Calculated properties

Compound	Symmetry	Case	Functional	Remark	top zone-centre optical mode [1/cm]
OsU₂C₂	I4/mmm	biaxially strained by +3.6% in the (001) plane, cell otherwise fixed	r²SCAN	doubtful; without LO-TO splitting	575
C₂H₄N₂S₂	P2₁/c	at a pressure of 4 GPa	vdW-DF-cx	without LO-TO splitting	2963
C₄H₄I₂CdN₂	C2/c	-	rVV10	without LO-TO splitting	3129
1T-HfTe2	P-3m1	-	DFT-LDA	without LO-TO splitting	187